First-principles data

compound & space group & theory & result & experimental value \\
\hline
RaLaBr5 & C2/c & r2SCAN + spin-orbit coupling & spin splitting of the valence band 0.00 meV; linear-in-k valence-band spin-splitting parameter 0.00 eV Å; spin splitting Δ$_{CB}$ 0.00 meV; SOC-induced spin-splitting parameter α (conduction band) 0.00 eV Å & - \\
tetragonal CrNi$_{6}$Zn & #123 & r2SCAN & width of the photon-energy range with hyperbolic dispersion 0.00 eV; mean interband ε″ (800–2500 nm) 62 & - \\
Ni2Zn11 & I-43m & r2SCAN & average QTAIM charge of Ni -0.39 e; average QTAIM charge of Zn 0.07 e & - \\
rhombohedral Sr$_{4}$AuSb$_{2}$ & #166 & r2SCAN+rVV10 & mean interband ε″ (800–2500 nm) 6.9 & - \\
monoclinic BaNbO(IO$_{3}$)$_{5}$ & #9 & r2SCAN & conduction-band effective mass along the [101] axis 2.2 m₀; effective electron mass in the b direction 6.8 m₀ & - \\
ThCr2Si2-type SrCo$_{2}$P$_{2}$ & - & r2SCAN & ρλ product along the least favorable axis 30.2 ×10⁻¹⁶ Ω m²; current spin polarization 29 % & - \\
monoclinic C$_{18}$H$_{16}$N$_{2}$PtS$_{2}$ & #9 & HSE06 & calculated direct gap E$_{g}$^dir 2.91 eV; calculated fundamental gap including spin–orbit effects 2.81 eV; calculated smallest same-k valence-to-conduction gap with SOC 2.82 eV & - \\
cubic BaCuGa & #198 & r2SCAN & interband part of Im ε(ω) at a photon energy of 0.5 eV 46; interband part of Im ε(ω) at a photon energy of 0.75 eV 37; interband part of Im ε(ω) at a photon energy of 1 eV 30; interband part of Im ε(ω) at a photon energy of 1.25 eV 26; interband part of Im ε(ω) at a photon energy of 1.5 eV 30; interband part of Im ε(ω) at a photon energy of 2 eV 19 & - \\
Sc6TiSe8 & Fm-3m & r2SCAN & DOS at E$_{F}$ 0.40 per eV per atom & - \\
beta-germanium disulphide & - & r2SCAN+rVV10 & modulus of rigidity 11.1 GPa; tensile modulus 26.7 GPa; transverse contraction ratio 0.21; theoretical density 2.93 g cm⁻³; bulk modulus 12.7 GPa; universal elastic anisotropy index 3.6 & density = 2.89 g/cm³ (high-temperature form, single crystal, measured density); GeS2 (amorphous): shear modulus = 8.9 GPa, Young's modulus = 20 GPa, bulk modulus = 13.5 GPa \\
Hf2MoSi2 & P4/mbm & r2SCAN & heat of formation -0.8 eV/atom & - \\
tetragonal Ti$_{2}$NiCu & #123 & r2SCAN & titanium 3d density of states at the Fermi energy per eV per titanium atom 1.29; nickel 3d density of states at the Fermi energy per eV per nickel atom 0.70; copper 3d density of states at the Fermi energy per eV per copper atom 0.19 & - \\